Simulation summary

When Ca migration by the vacancy mechanism in Ni3Si (space group Pm-3m) (on Ni's site, paired with a vacancy of Ni) is calculated with RPBE on r²SCAN geometries (remark: not checked against measurements; the host rearranges differently round the pair and the lone vacancy; in the lowest pair an atom of Si has filled the Ni vacancy and left its own site empty), the solute–vacancy binding enthalpy at 0 K (positive when the pair is bound) is 1.21 eV. We ran HSE06 on r²SCAN geometries on Si-site V at the (111) ESF in Si (silicon) (space group Fd-3m) (net charge +1 e) (remark: not checked against measurements; the charge may not stay on the guest; the cell has no gap, so the charge may not stay on the guest) and found that its E<sub>seg</sub> at the site nearest the fault plane, negative for binding is 0.017 eV and its minimum segregation energy among sites near the fault, negative if attractive is -0.003 eV. We ran ωB97M-V with measured sublimation enthalpies on the overall deposition reaction WOF<sub>4</sub>(g) + 2 H<sub>2</sub>O(g) → W(s) + 3/2 O<sub>2</sub>(g) + 4 HF(g) (remark: this method missed its lab check) and found that its 298 K reaction enthalpy is 8.64 eV. We ran r²SCAN + T-matrix and Boltzmann transport on a Rh atom occupying a Ge lattice site (Rh<sub>Ge</sub>) in zinc blende GeSi (space group F-43m) (ordered approximant, 1×10²⁶ neutral defects/m³, unpaired electrons per defect: 1) (remark: this method missed its lab check; leaves out scattering by the defect's spin or reorientation; rough, as its electronic state depends on the k-points; the real, disordered material conducts heat much less well) and found that its lattice thermal conductivity suppression (1 − κ<sub>L</sub>/κ<sub>L</sub>,0) at 300 K is 75 % and its defect contribution to the thermal resistivity at 300 K is 24 m K/kW. When a Cl interstitial defect (Cl<sub>i</sub>) in GaAl<sub>3</sub>P<sub>4</sub> (space group P-43m) (ordered alloy) is calculated with r²SCAN with HSE06 band edges (remark: a lower state may be missing), the most positive stable charge is 1 e and the minimum stable charge q<sub>min</sub> is -1 e. We ran PBEsol at r²SCAN's lattice on the S–H complex (S<sub>As</sub>–H<sub>i</sub>) in CuAu-I ordered InGaAs<sub>2</sub> (In and Ga in alternate (001) planes (the real alloy is mostly random), charge 0, Cs symmetry, local vibrational mode: the 3rd highest of 5, a bend or wag of H across its bond to Ga) and found that its harmonic wavenumber for a supercell of 64 lattice sites with single-k-point sampling is 654 cm⁻¹. We ran HSE06 hybrid DFT on Se on P's site next to interstitial H in zinc-blende InP (space group F-43m) (in its lowest form at each charge) and found that its lowest principal value of the force dipole tensor at defect charge q = 0 (positive when it dilates the crystal) is 4.4 eV, its median of the three elastic dipole tensor eigenvalues for the defect with charge 0 (positive when the crystal tends to expand) is 4.4 eV and its highest principal component of the elastic dipole tensor, P<sub>max</sub> (charge state 0, positive for expansion of the host) is 4.7 eV. We ran HSE06 hybrid DFT on the Mg–Si complex (Mg<sub>Al</sub>–Si<sub>Al</sub>) in θ-aluminum oxide (lowest-energy structure taken separately for each charge) (remark: not checked against measurements) and found that its (+1/0) donor level above the valence band is 0.17 eV, its pressure coefficient of ε(+1/0) − E<sub>V</sub> is -7 meV/GPa and its pressure coefficient of the (+1/0) transition level relative to the conduction band, as depth below the CBM is 53 meV/GPa. When a W_Ru substitutional defect at the Σ9 (221)[1-10] symmetric tilt GB in RuAl (CsCl type) (on the Ru site under the strongest compression, 1 solute/0.80 nm²) is calculated with r2SCAN meta-GGA (remark: not checked against measurements), the segregation energy from substitutional solution in the RuAl bulk (negative when the solute is bound) is 0.03 eV. We ran optB88-vdW//rev-vdW-DF2 on Ir(acac)3 adsorbed on Ir(211) precovered with 5.5 NH per nm² (1.82 nm² cell, acac: acetylacetonate) (remark: the same calculation in rev-vdW-DF2 missed its lab check on clean surfaces; the layer rearranges into a higher form than its reference, and a lower one may exist; the search may have missed a lower arrangement of the layer) and found that its E<sub>ad</sub> (negative = bound) is -1.42 eV and its shift in adsorption energy vs. the clean surface (positive if weaker) is 1.90 eV. When the gas-phase dissociative electron attachment e⁻ + NbCl4(NHtBu) → NbCl3(NHtBu) + Cl⁻ is calculated with PBE0-D3(BJ)//ωB97X-D3(BJ) (remark: not checked against measurements), the thermodynamic threshold (T = 0 K) is -0.58 eV. We ran rev-vdW-DF2 on r²SCAN+rVV10 geometries on the reaction Zn-O + NH3 → Zn-NH2 + H-O of one molecule with one Zn-O bond in non-crystalline InGaZnO<sub>4</sub> (avg. over 2 typical bond sites) (remark: barely checked against measurements; a learned potential made the glass; probably about 0.2 eV too low, to judge by coupled cluster on molecules; the search is unsure in glasses with a metal; the molecule may have easier ways to react; at some sites the attacked bond doesn't fully break) and found that its saddle-point energy (isolated molecule + pristine glass taken as zero) is 2.20 eV. We ran ωB97M-V/SMD//B3LYP-D4 on the aqueous-phase scission of the Si-C linkage by HF with H<sub>3</sub>O⁺ in the Si(OH)<sub>2</sub>F-CH<sub>3</sub> cluster representing a low-κ organosilicate dielectric (associative reaction path, 1 M etchant as a preformed complex, 3 added explicit waters) (remark: this method missed its lab check) and found that its gas-phase ΔE<sub>el</sub> part of the activation Gibbs energy at 25 °C is 54.0 kJ/mol, its continuum solvation contribution to the Gibbs energy of activation at 25 °C is 27.8 kJ/mol, its zero-point correction to the Gibbs free energy barrier at 25 °C is 12.1 kJ/mol, its thermal enthalpy part of the Gibbs energy barrier at 25 °C is -2.3 kJ/mol and its entropic component of the activation free energy (−TΔS, 25 °C) is 58.5 kJ/mol. We ran r2SCAN meta-GGA on C bound to the Ti vacancy in TiB<sub>2</sub> (titanium diboride) (space group P6/mmm) (C coordinated to 3 B, host B displaced off-site, vacancy formation energy included, C referenced to diamond and removed Ti to elemental Ti) (remark: not checked against measurements) and found that its solution energy without ZPE correction is 7.87 eV. We ran HSE06 on r²SCAN geometries on F-43m GaSb with [Si_Ga] = 1.1×10²¹ cm⁻³ (6.25% of Ga sites) (periodic impurity array (q = 0), undoped r2SCAN+rVV10 latt. params., w/o SOC) (remark: not checked against measurements) and found that its change in VBM energy due to doping, with the host atom cores as reference is -0.082 eV, its Bloch spectral weight of the VB edge is 98 %, its Si contribution to the valence band maximum is 0.7 %, its ΔE<sub>C</sub> on doping (host-core aligned) is -0.210 eV, its CBM spectral weight is 90 % and its Si character of the CBM is 5.5 %. When Si migration by the vacancy mechanism in IrAl (space group Pm-3m) (on Al's site, paired with a vacancy of Al) is calculated with PBEsol on r²SCAN geometries (remark: not checked against measurements; an upper bound; activation energies built on it missed their lab check), the migration energy for three-dimensional diffusion is 2.50 eV and the peak energy of the highest impurity–vacancy exchange step, measured from the most strongly bound impurity–vacancy pair is 1.77 eV.